Computed values

Compound  Space group  System  Theory  Remark  Highest zone-center phonon frequency [cm-1]
Ca₄Au₂SbP  P2/m, #10  using the Ca₄Au₂AsP cell parameters  r2SCAN meta-GGA  without LO-TO splitting  269